First-principles data

1. monoclinic BaLa5Sb6 (#12): SG4 density of states within about 0.4 eV of the Fermi level 0.528 states/eV per atom
2. monoclinic In6Ga2As5Sb3 (#6), Ge-for-Sb substitution (next to 1 Ga and 3 In), 1 in 6: DFT-HSE06 calculated gap between filled and empty levels 0.000 eV
3. monoclinic TeSe3O8 (#6): G0W0+BSE median energy of the optical transitions 7.163 eV
4. orthorhombic BaNiO2(100) surface (#63), 14.1 Å film: DFT-r2SCAN (remark: doubtful: the gap is so narrow that the bands may be crossed or inverted) calculated smallest direct gap 0.190 eV
5. rhombohedral KNa2SbCl6 (#146), Pb-for-Na substitution (site 1 of 2), 1 in 8: DFT-PBEsol net spin moment of the cell 1 μB, largest spin moment on one atom 0.144 μB
6. NbCu2Zn3 (P4/mmm), Li substituting for Zn (14-fold site), 1 in 12: PET-MAD-S 1.6 (machine-learned potential) substitution energy 0.10 eV
7. Zr2PtPdGa2 (P-6m2), neutral Pt-on-Zr antisite, 36-atom cell, from the pure elements: r2SCAN+SOC (remark: doubtful: it includes the strain energy of another functional's geometry) formation energy 1.09 eV
8. rhombohedral NaMoCl6 (#148), neutral native Cl interstitial, 32-atom cell: DFT-PBEsol density of states within about 0.4 eV of the Fermi level 0.457 states/eV per atom, spin polarisation near the Fermi level 62.59 %, net spin moment of the cell 2.998 μB, largest spin moment on one atom 0.891 μB
9. La2Zn2In (P4/mbm), (100) surface, 10.8 Å film: N12 work function 2.44 eV
10. Hf4RhCu (P4/mmm), Fe substituting for Cu, 1 in 4: HSE12 density of states within about 0.4 eV of the Fermi level 0.443 states/eV per atom
11. MnCo5 (P4/mmm), (101) surface, 4.7 Å film: DFT-HSE06 density of states within about 0.2 eV of the Fermi level 0.201 states/eV per atom, spin polarisation near the Fermi level 19.29 %, largest spin moment on one atom 4.053 μB
12. rhombohedral Ir4SeO7 (#148), close pair: DFT-r2SCAN shortest distance between the two Se atoms 2.393 Å
13. Ca3SnF2 (Cmcm), Na substituting for Ca (4-fold site), 1 in 12: GAM (remark: doubtful: the moment doesn't fit the electron count, so bands are partly filled on this k-mesh) calculated widest gap near the Fermi level 0.317 eV, calculated gap between filled and empty levels 0.000 eV
14. In2Al2P3As (Cm), Se substituting for As, 1 in 4: DFT-r2SCAN lattice constant a 13.57 Å, lattice constant b 4.041 Å, lattice constant c 6.992 Å, mean distance from the doped site to its 4 nearest neighbours 2.633 Å, change in volume per atom -0.075 %
15. Fe2CuAl3, (110) film, about 8 Å thick, with Au for the outermost Cu: HSE12s net magnetic moment 0.87 μB/atom
16. tetragonal UIr2Si2(100) surface (#129), 6.1 Å film: PBEsol+SOC (remark: not the ground state) density of states within about 0.2 eV of the Fermi level 1.590 states/eV per atom, largest spin moment on one atom 1.729 μB, largest orbital moment on one atom, in size 2.616 μB
17. monoclinic ordered Ge2.5Si4.5C (#8), Pb-for-Si substitution (site 6 of 9), 1 in 27: B3LYP (remark: doubtful) calculated widest gap near the Fermi level 0.238 eV, calculated gap between filled and empty levels 0.238 eV
18. tetragonal ordered MgS0.5Te0.5 (#122): DFT-r2SCAN (remark: doubtful: it includes the strain energy of another functional's geometry) formation energy -1.33 eV/atom
19. Y2ZnIn, (110) slab, about 10 Å thick, with Al for the outermost In: DFT (LDA) work function 3.12 eV
20. trigonal BaMgAu2Al2 (#164): mBEEF calculated band gap 0.00 eV
21. 6H-Ba3CaRu2O9, neutral Ni interstitial, 30-atom cell: DFT-HSE06 (remark: not the ground state) largest shift of a host atom 0.571 Å
22. SrCuTaS4 (P21/m), (010) surface, 8.3 Å film: DFT-r2SCAN surface energy 0.16 J/m2
23. tetragonal MgHg2MnTe4 (#115): DFT-HSE06 largest spin moment on one atom 4.659 μB
24. PtB (P-3m1), (11-20) surface, 4.6 Å film: DFT-HSE06 (remark: doubtful: it includes the strain energy of another functional's geometry) surface energy 1.96 J/m2
25. Fe3Al2Si (P63/mmc), (10-10) surface, 8.3 Å film: DFT-r2SCAN net magnetic moment 1.06 μB/atom
26. Pt2AgTe3 (P-3m1): MACE-MPA-0 (machine-learned potential) elastic constant C44 6.91 GPa, Poisson's ratio (Hill average) 0.377, longitudinal speed of sound in a polycrystal 2.665 km/s, transverse speed of sound in a polycrystal 1.184 km/s, elastic Debye temperature 136.1 K
27. rhombohedral Cs5CuBi2 (#166): DFT-r2SCAN lattice constant a 6.564 Å, lattice constant c 30.15 Å, density 5.075 g/cm³, mean distance to the nearest neighbour 3.415 Å, shortest distance between two atoms 2.567 Å
28. Ag2Bi2O2SSe (P4mm), Te substituting for Se, 1 in 4: r2SCAN+D3(BJ) substitution energy 0.50 eV
29. monoclinic La2Cr2C3 (#12), neutral missing La atom, 28-atom cell, from the pure elements: PET-MAD-S 1.6 (machine-learned potential) formation energy 2.58 eV
30. orthorhombic CuC2N3 (#63), Ru-for-Cu substitution, 1 in 6: rev-vdW-DF2 calculated gap between filled and empty levels 0.118 eV
31. rhombohedral Pb4CdSTe4(11-20) surface (#166), 6.6 Å film: DFT-HSE06 calculated smallest direct gap 0.816 eV
32. tetragonal RaPo3(100) surface (#127), 4.1 Å film: BEEF-vdW ionization energy 4.28 eV